Simulation summary

We ran rVV10 on C₆H₄Br₂O₂Te in Pc, no. 7 and found that its bulk modulus K is 15 GPa.
We ran HSE06 hybrid DFT on Ni₃PdSn₃ in Cm, no. 8 and found that its density of states within about 0.2 eV of the Fermi energy is 0.415 states/eV per atom.
When SbSe2 in C2/m (started as C2/m) is calculated with r2SCAN+D3(BJ), the ΔH_f is -0.24 eV atom⁻¹.
We ran r2SCAN+SOC on trirutile MgTa₂O₆ (uniaxially strained by +1.5% along [110]) and found that its electron band mass is 1.64 mₑ.
We ran BEEF-vdW on LiSc2BiO6 in R3 (remark: doubtful) and found that its reciprocal of the direction-averaged inverse hole effective mass is 2.220 mₑ.
When Ga₄NAs₃ in Pmm2, no. 25 is calculated with GFN1-xTB (tight binding), the average volume per atom is 20.7 Å^3/atom.
We ran MACE-MPA-0 (machine-learned potential) on Sc₄ZrNi₅ in P4/mmm, no. 123 and found that its ΔH_f is -0.47 eV atom⁻¹.
When Sc₂In₃Al₂N₇ in I4mm, no. 107 (lattice fixed to that of Sc₂In₃Ga₂N₇) is calculated with GW (G₀W₀@r2SCAN), the calculated smallest valence-to-conduction band gap at the same k-point is 1.747 eV.